Calculated properties

According to DFT (r2SCAN), ordered BaPd2Sb1.5P0.5 (P-4m2) has a permittivity at 633 nm (ε1) of -5.3 and a permittivity at 633 nm (ε2) of 7.9. At the DFT (r2SCAN) level, Pd8Si (I4/mmm) shows a permittivity at 633 nm (ε1) of -13 and a permittivity at 633 nm (ε2) of 19. According to DFT (r2SCAN), Sc2Ge (Pnma) has a permittivity at 633 nm (ε1) of 4.4 and a permittivity at 633 nm (ε2) of 19. According to DFT (r2SCAN), Sc2Pt9Au (P4/mmm) has a permittivity at 633 nm (ε1) of 7.2 and a permittivity at 633 nm (ε2) of 31. According to DFT (r2SCAN), Sc3Cu3GeSi2 (P-62m) has a permittivity at 633 nm (ε1) of 6.6 and a permittivity at 633 nm (ε2) of 20. According to DFT (r2SCAN), La2TaPt3Si4 (P-4m2) has a permittivity at 633 nm (ε1) of 2.5 and a permittivity at 633 nm (ε2) of 20. At the r²SCAN+rVV10 level, LaInBi2 (P4/mmm) shows a permittivity at 633 nm (ε1) of -4.1 and a permittivity at 633 nm (ε2) of 14. At the DFT (r2SCAN) level, Sc2IrPd (Fm-3m) shows a permittivity at 633 nm (ε1) of -9.1 and a permittivity at 633 nm (ε2) of 11. According to DFT (r2SCAN), NbCo5 (Cmmm) has a permittivity at 633 nm (ε1) of 5.1 and a permittivity at 633 nm (ε2) of 38. According to DFT (r2SCAN), Pd6Sb2Se (P-62m) has a permittivity at 633 nm (ε1) of -3.2 and a permittivity at 633 nm (ε2) of 17. At the DFT (r2SCAN) level, VRu2Be (P4/mmm) shows a permittivity at 633 nm (ε1) of 15 and a permittivity at 633 nm (ε2) of 36. According to DFT (r2SCAN), NbNiPd2 (Pmmn) has a permittivity at 633 nm (ε1) of 8.2 and a permittivity at 633 nm (ε2) of 37. According to DFT (r2SCAN), La2RhZn3 (Pmm2) has a permittivity at 633 nm (ε1) of -8.6 and a permittivity at 633 nm (ε2) of 14. At the DFT (r2SCAN) level, ScHfRuGa (P4mm) shows a permittivity at 633 nm (ε1) of 3.4 and a permittivity at 633 nm (ε2) of 26. According to DFT (r2SCAN), La6Ag5Au (Cmmm) has a permittivity at 633 nm (ε1) of -2.7 and a permittivity at 633 nm (ε2) of 13. According to DFT (r2SCAN), DyAu3Al7 (R-3c) has a permittivity at 633 nm (ε1) of 7.8 and a permittivity at 633 nm (ε2) of 33.